Calculated properties

Q: What does DFT (r2SCAN) give for Zn$_{2}$Co$_{2}$Cr (space group I4/mmm, tetragonal)?
A: The real part ε$_{1}$ of the complex permittivity for 633 nm light is 13 and the optical dielectric constant (imaginary part, 633 nm) is 32.